Computed values

V4Al3 (#139)
functional: r2SCAN
ab-plane electron-phonon resistivity at 300 K: 13.65 μΩ·cm
e-ph resistivity at 300 K (I ∥ c): 89.43 μΩ·cm
dimensionless electron–phonon coupling λel-ph: 0.295
mean free path le of conduction electrons at 300 K: 7.541 nm

TiMoN2 (#174), constrained to the ZrMoN2 lattice
functional: PBEsol
remark: doubtful
ab-plane electron-phonon resistivity at 300 K: 37.63 μΩ·cm
e-ph resistivity at 300 K (I ∥ c): 70.06 μΩ·cm
dimensionless electron–phonon coupling λel-ph: 0.173
mean free path le of conduction electrons at 300 K: 9.106 nm